DFT results

compound  case  theory  remark  electric quadrupole coupling constant C_Q of the O-17 nucleus [MHz]
amorphous InGaZnO4 (cooled at 3 K/ps)  O atom (bonded to 1 In, 2 Ga and 1 Zn; 3.80 Å from the defect) at an O vacancy (charge 0; the missing O was bonded to 3 In; nearest metals In at 1.7 Å, In at 2.1 Å, In at 2.4 Å, Ga at 2.9 Å and Ga at 3.5 Å)  HSE06 on r2SCAN geometries  such values missed their lab check; a learned potential made the glass  -2.43